Calculations on W2IrNi [Pmm2] (+3% uniaxial strain along [100]) with GGA-PBEsol yield a volume of 14.1 A^3/atom. Calculations on Zr$_{2}$TiAu [P4/mmm] with HSE yield an average DOS within approximately ±0.2 eV of the Fermi level of 0.630 states/eV per atom and an average Fermi velocity of 2.996 10⁵ m/s. With r²SCAN, we obtain for SnSi3Ge6 [Cm] (+1.12% shear strain between [010] and [100]) an E$_{strained}$ − E$_{unstrained}$ of 0.387 meV atom⁻¹ and a σ$_{shear}$ of 0.482 GPa. With RPA@r2SCAN, we obtain for FeRuB$_{2}$ [Imm2] (remark: doubtful: it includes the strain energy of another functional's geometry) a formation energy per atom of -0.16 eV atom⁻¹.